Calculated properties

A Ga atom (bonded to 4 O; 3.50 Å from the defect) at an O vacancy holding one H (charge -1; as H on metal; the missing O was bonded to 1 Ga and 2 Zn; nearest metals Zn at 1.8 Å, Zn at 2.5 Å, Ga at 2.7 Å, Zn at 3.4 Å and Ga at 3.8 Å) in low-density amorphous structure of InGaZnO4 at 5.53 grams per cubic centimetre was studied in r2SCAN meta-GGA (remark: such values missed their lab check; a learned potential made the glass; metals trap two of the electrons, and in HSE06 such forms are almost never as stable as charge +1), where its C_Q (e²qQ/h) of ⁷¹Ga equals -12.5 MHz and its asymmetry parameter η of the electric field gradient tensor equals 0.35. Within r2SCAN meta-GGA, a Ga atom (bonded to 4 O at 1.83 to 1.87 Å) in amorphous 1:3:2 indium-gallium-zinc oxide (defect-free, quenched sample 3) (remark: such values missed their lab check; a learned potential made the glass; the sign means little, as η is near 1) is found to have a C_Q (e²qQ/h) of ⁷¹Ga of -14.2 MHz and an asymmetry parameter η of the electric field gradient tensor of 0.98.